DFT results

When the off-center F_Co defect in cobalt in Fm-3m (supercell with 108 lattice sites) is calculated with DFT (r2SCAN), the local magnetic moment on F is 0.08 μ_B.